Calculated properties

compound	symmetry	case	theory	remark	result
MgTe	R-3m	+1% biaxial strain in the (0001) plane, other dimensions held	LDA	-	lowest ω_opt(Γ) (< 0 if imaginary) 62.96 cm⁻¹
NaLiSrSiO4	I-4	-	HSE06	-	calculated VBM–CBM gap 6.39 eV
MgHg4STe4	#44	-3% uniaxial strain parallel to [001]	MACE-MPA-0 (machine-learned potential)	-	E_strain 2.237 meV atom⁻¹; longitudinal stress in uniaxial tension (+) or compression (−) -0.647 GPa
Nb3Pd	#223	-	HSE06	-	mean density of states in a window of roughly ±0.2 eV centred on E_F 0.637 states/eV per atom
Rb4Li2BiSb	#38	-3% uniaxial strain parallel to [001]	PBEsol	-	lowest ω_opt(Γ) (< 0 if imaginary) 41.13 cm⁻¹
KMgTlF4	I4mm	-	RPA@r2SCAN	-	heat of formation -3.02 eV per atom
K2PdClBr3	#38	-	HSE06	-	calculated VBM–CBM gap 2.70 eV
NaIrF6	#148	uniaxial [1-100] strain of +3%, laterally clamped	PBEsol	doubtful: it relaxed to a cell whose proportions differ from the given one's by over 8%	calculated VBM–CBM gap 0.00 eV
PtAu2Cu9	#164	-	r²SCAN	-	mean density of states in a window of roughly ±0.4 eV centred on E_F 0.258 states/eV per atom
CrSnO2	P63/mmc	-0.75% biaxial strain in the (11-20) plane	PBEsol	-	magnetization M 0.73 μB per atom
magnesium nitride (Mg3N2)	#167	pressure: 4 GPa	LDA	-	average volume per atom 11.3 Å3/atom
MgS2	#58	-	HISS+SOC	without LO-TO splitting	highest optical phonon frequency at Γ 551 cm⁻¹